Simulation summary

When tetragonal KLaO$_{6}$SnZr (I$\bar{4}$, #82) (+1% biaxial strain in the (110) plane) is calculated with DFT (PBEsol) (remark: doubtful), the mean electron effective mass is 0.69 electron masses.